compound & symmetry & case & method & remark & result \\
\hline
CrS & P63/mmc & on the lattice of CrSe & PBEsol & - & average nearest-neighbour interatomic distance 2.575 Å; mean distance between the sulfur site and the 6 closest atoms 2.575 Å \\
CoRu$_{2}$Pd & P4/mmm, tetragonal & - & TASK & - & average DOS within approximately ±0.2 eV of the Fermi level 1.161 states/eV per atom; mean Fermi velocity ⟨v$_{F}$⟩ 3.777 10⁵ m/s; spin polarization near the Fermi level 5.03 %; maximum local spin moment 1.872 μB \\
MnPt$_{2}$Al & Cmmm, orthorhombic & - & HSE06 & not the ground state & longitudinal sound velocity v$_{l}$ (polycrystalline) 4.720 km s⁻¹; shear sound speed (polycrystalline) 2.538 km s⁻¹; Debye temperature from elastic constants 344.0 K \\
FeCo2Rh & C2/m & - & BLYP & doubtful: it includes the strain energy of another functional's geometry & relative energy vs. the I$\bar{4}$m2 polymorph 0.31 meV atom⁻¹ \\
Ge4Sn4S2Te5Se & P2/m & - & HSE06 & - & calculated energy band gap 0.00 eV \\
Hf$_{4}$TeS & Amm2, orthorhombic & - & PBEsol & - & formation enthalpy -0.73 eV per atom \\
Ag$_{2}$Al$_{3}$ & I4/mmm, tetragonal & on the lattice of Ru2Al3 & HSE06 & - & calculated energy band gap 0.00 eV \\
Ca$_{8}$Pd & Fm$\bar{3}$m, cubic & - & LDA & - & Hill shear modulus 11.60 GPa; isotropic Young's modulus in the Voigt–Reuss–Hill (VRH) scheme 30.30 GPa; elastic stiffness constant C$_{11}$ 36.07 GPa; elastic stiffness constant C$_{12}$ 21.02 GPa; elastic stiffness constant C$_{44}$ 15.50 GPa \\